First-principles data

We ran CCSD(T)//PBE0-D3(BJ) on the gas-phase reaction GaMeCl2 → GaMeCl + Cl (remark: not checked against measurements) and found that its bond dissociation enthalpy at 298 K is 426.3 kJ/mol. We ran LAK + Landauer transport on S on the Al site at the Σ5 (310)[001] symmetric tilt grain boundary of L1_2 Al3Sc (solute concentration per unit boundary area: 1.89 nm⁻²) (remark: the same calculation in r2SCAN missed its lab check on pure metals' clean boundaries; may not be converged) and found that its specific resistance added to the clean boundary's is 0.5 fΩ m², its specific resistance is 2.31 fΩ m², its mean electron reflection probability is 57.1 % and its Landauer conductance per area is 0.2476 ×10¹⁵ S/m². We ran RPBE on rescaled r2SCAN geometries on a free-standing wire, 0.48 nm across and running along [110], of Ag (Fm-3m) (3 atoms per period) (remark: not checked against measurements) and found that its excess energy over the bulk crystal (0 K) is 0.709 eV/atom and its excess energy per nominal surface area (0 K) is 0.75 J/m². We ran ωB97M-V/SMD//B3LYP-D4 on the reaction of the HF2⁻ anion with SiH(GeH3)2–GeH3 (model compound for SiGe) that cleaves the Si–Ge linkage in water (associative attack at 1 molar etchant, with 3 more water molecules included explicitly) (remark: this method missed its lab check; the change with temperature is unreliable; rough, as its top isn't a saddle; ωB97M-V's barriers for Ge and SiGe are far above those from measured etch rates) and found that its Gibbs energy barrier at 80 °C (largest rise from the reactants or any minimum reached first) is 98.8 kJ/mol and its log10 of the Eyring rate per bond in s⁻¹ (80 °C, 1 mol/L of etchant) is -1.7.